Computed values

Q: What does B3LYP-D4/C-PCM with no outer waters give for aqueous [InI(H2O)5]²⁺ (octahedral, singlet)?
A: The highest harmonic wavenumber is 3796 cm-1.

Task: estimate the B3LYP-D4/C-PCM with no outer waters result for [B(C₂H₄NO₂)(OH)₂]⁰(aq) (tetrahedral, singlet, ligand bound by 1 amine N and 1 carboxyl O; ligand, in any protonation state: glycinate).
Answer: highest harmonic wavenumber 3826 cm-1

Q: What does B3LYP-D4/C-PCM with no outer waters give for aqueous [CrCl(OH)3(H2O)2]⁻ (octahedral, quartet)?
A: The highest harmonic wavenumber is 3815 cm-1.

Q: What does B3LYP-D4/C-PCM with no outer waters give for aqueous [CeCl2(H2O)7]⁺ (capped square antiprismatic, doublet)?
A: The highest harmonic wavenumber is 3828 cm-1.